First-principles data

When rhombohedral CsSnI3 (cesium tin triiodide) (No. 166) is calculated with HSEsol, the calculated energy gap is 0.63 eV.
We ran PBEsol+D3(BJ) on rhombohedral InAlO3 (indium aluminum oxide) (No. 155) and found that its calculated energy gap is 2.61 eV.
We ran DFT (LDA) on a two-dimensional structure of CdI2-type tin(IV) selenide (thickness of 2 layers) and found that its calculated energy gap is 0.51 eV. In experiments on bulk SnSe2 (CdI2 type, P-3m1), the band gap is 0.97 eV (single crystal, 300 K, indirect, forbidden transitions, optical absorption edge).
We ran GW (G0W0 from PBE) on geikielite (magnesium metatitanate) (No. 148) and found that its calculated energy gap is 5.57 eV. When it is measured, the band gap is 3.7 eV (298 K).